{"formula": "tetragonal potassium chromium trifluoride (KCrF₃)", "sg": "P4/mmm", "xc": "r2SCAN+U", "electron density of states mass [m_e]": 5.2, "effective density of conduction states at 300 K [per cm³]": 3e+20, "distance to the next conduction band of its spin [eV]": 0.71, "hole mass [m_e]": 8.5, "hole density of states mass [m_e]": 19, "effective density of valence states at 300 K [per cm³]": 2e+21}
{"formula": "monoclinic ScYTl₂Te₄", "sg": "P2/m", "xc": "r2SCAN+rVV10", "electron density of states mass [m_e]": 1.8, "effective density of conduction states at 300 K [per cm³]": 6.2e+19, "distance to the next conduction band [eV]": 0.11, "hole mass [m_e]": 0.21, "hole density of states mass [m_e]": 0.21, "effective density of valence states at 300 K [per cm³]": 2.4e+18}
{"formula": "C9H7N7", "sg": "Pc", "xc": "r2SCAN+rVV10", "electron density of states mass [m_e]": 2.7, "effective density of conduction states at 300 K [per cm³]": 1.1e+20, "distance to the next conduction band [eV]": 0.02, "hole mass [m_e]": 12, "hole density of states mass [m_e]": 11, "effective density of valence states at 300 K [per cm³]": 8.6e+20}
{"formula": "orthorhombic CuAgLi₂S₂", "sg": "Ibam", "xc": "r²SCAN", "electron density of states mass [m_e]": 0.50, "effective density of conduction states at 300 K [per cm³]": 8.9e+18, "distance to the next conduction band [eV]": 0.43, "hole mass [m_e]": 1.0, "hole density of states mass [m_e]": 1.6, "effective density of valence states at 300 K [per cm³]": 5.3e+19}
{"formula": "monoclinic strontium hexahydroxocuprate(II) (Sr₂Cu(OH)₆)", "sg": "P2₁/c", "xc": "r²SCAN", "electron density of states mass [m_e]": 21, "effective density of conduction states at 300 K [per cm³]": 2.3e+21, "distance to the next conduction band of its spin [eV]": 2.00, "hole mass [m_e]": 18, "hole density of states mass [m_e]": 14, "effective density of valence states at 300 K [per cm³]": 1.3e+21}
{"formula": "monoclinic ordered Ga₀.₅Al₀.₅PO₄", "sg": "C2", "xc": "r²SCAN", "electron density of states mass [m_e]": 0.57, "effective density of conduction states at 300 K [per cm³]": 1.1e+19, "distance to the next conduction band [eV]": 2.92, "hole mass [m_e]": 5.0, "hole density of states mass [m_e]": 4.5, "effective density of valence states at 300 K [per cm³]": 2.4e+20}
{"formula": "triclinic LaBN₂", "sg": "P-1", "xc": "r²SCAN", "electron density of states mass [m_e]": 2.3, "effective density of conduction states at 300 K [per cm³]": 8.6e+19, "distance to the next conduction band [eV]": 0.32, "hole mass [m_e]": 1.8, "hole density of states mass [m_e]": 2.7, "effective density of valence states at 300 K [per cm³]": 1.1e+20}
{"formula": "rhombohedral ordered Cs₀.₅Na₀.₅SnBr₃", "sg": "R3", "xc": "r2SCAN+rVV10", "electron density of states mass [m_e]": 1.5, "effective density of conduction states at 300 K [per cm³]": 4.5e+19, "distance to the next conduction band [eV]": 0.06, "hole mass [m_e]": 0.35, "hole density of states mass [m_e]": 0.34, "effective density of valence states at 300 K [per cm³]": 4.9e+18}
{"formula": "tetragonal PdTlNaF₆", "sg": "P4₂nm", "xc": "r²SCAN", "electron density of states mass [m_e]": 0.75, "effective density of conduction states at 300 K [per cm³]": 1.6e+19, "distance to the next conduction band of its spin [eV]": 0.27, "hole mass [m_e]": 16, "hole density of states mass [m_e]": 14, "effective density of valence states at 300 K [per cm³]": 1.3e+21}
{"formula": "orthorhombic Ca₂TlNaF₈", "sg": "Pmmm", "xc": "r²SCAN", "electron density of states mass [m_e]": 1.0, "effective density of conduction states at 300 K [per cm³]": 2.5e+19, "distance to the next conduction band [eV]": 4.94, "hole mass [m_e]": 3.0, "hole density of states mass [m_e]": 13, "effective density of valence states at 300 K [per cm³]": 1.2e+21}
{"formula": "monoclinic Cs₂RbCoC₆N₆", "sg": "P2₁/c", "xc": "r²SCAN", "electron density of states mass [m_e]": 22, "effective density of conduction states at 300 K [per cm³]": 2.6e+21, "distance to the next conduction band [eV]": 0.00, "hole density of states mass [m_e]": 30, "effective density of valence states at 300 K [per cm³]": 4.1e+21, "distance to the next valence band [eV]": 0.00}
{"formula": "monoclinic VMgRbI₆", "sg": "C2", "xc": "r2SCAN+U+rVV10", "electron density of states mass [m_e]": 4.1, "effective density of conduction states at 300 K [per cm³]": 2.1e+20, "distance to the next conduction band of its spin [eV]": 0.98, "distance to the conduction bottom of the other spin [eV]": 1.34, "hole mass [m_e]": 2.4, "hole density of states mass [m_e]": 2.2}